First-principles data

As1 Br5 Sr4 [C2/m]
functional: r2SCAN+rVV10
energy of formation: -2.18 eV per atom